Computed values

Rb7Au3W2O8 [Cm, no. 8]; HSE06 hybrid DFT; theoretical minimum direct band gap: 3.37 eV
Mg2Pd9Pb [I4mm, no. 107]; r2SCAN meta-GGA; energy width of the hyperbolic regime: 0.00 eV; CIELAB chroma: 3; CIELAB L*: 82; red–green coordinate a*: 2; b*: 3; lowest principal plasma energy: 3.06 eV
AuGa8 [I4/mmm], wavelength: 633, thickness: 10; PBEsol, from the optical spectrum; intraband plasma frequency: 9.17 eV
BaCu [P63/mmc]; r2SCAN+rVV10; energy width of the hyperbolic regime: 0.00 eV; CIELAB chroma: 16; CIELAB L*: 80; red–green coordinate a*: 4; b*: 16; lowest principal plasma energy: 2.70 eV
WO3 [Pm-3m]; r2SCAN meta-GGA; E_f: -2.27 eV/atom [lab value: formation enthalpy -843 kJ/mol (ReO3 type)]
Th2NiC2 [I4/mmm, no. 139]; r2SCAN meta-GGA; E_f: -0.46 eV/atom
Rb2WO4 [C2/m]; r2SCAN meta-GGA; volumetric mass density: 4.86 g/cm^3; formation energy with respect to competing phases: -122 meV per atom; cohesive energy: 5.34 eV/atom
MoN2 [P63/mmc, no. 194]; the RPA on formation and cohesion (on PBEsol's orbitals); ΔEf^RPA: -0.19 eV/atom; E_coh (RPA): 5.54 eV/atom
Hg2SbF7 [Cmcm, no. 63]; r2SCAN+D4; total magnetic moment per atom: 0.00 Bohr magnetons per atom
ordered Na0.5Li2.5Sn [I-42d, no. 122]; r2SCAN meta-GGA; volumetric mass density: 3.10 g/cm^3; formation energy with respect to competing phases: 70 meV per atom; cohesive energy: 2.26 eV/atom; D(EF): 0.36 per eV per atom
Li2BaGe [Pmmn, no. 59]; r2SCAN with spin-orbit coupling; signed inversion gap at the r2SCAN level (positive if normal, negative if inverted): 0.69 eV
Au2Cd [Immm, no. 71]; r2SCAN meta-GGA; room-temperature resistivity: 7.2 micro-ohm cm
La2NiFeO6 [C2/m, no. 12]; r2SCAN meta-GGA; total magnetic moment per atom: 0.00 Bohr magnetons per atom
Sc3B2 [P-6m2, no. 187]; r2SCAN meta-GGA; volumetric mass density: 3.28 g/cm^3; formation energy with respect to competing phases: 20 meV per atom; cohesive energy: 5.41 eV/atom; D(EF): 0.53 per eV per atom
ErGa2 [P6/mmm]; r2SCAN meta-GGA; E_f: -0.73 eV/atom
ferroelectric LiNbO3 [R3c]; PBE0; total magnetic moment per atom: 0.00 Bohr magnetons per atom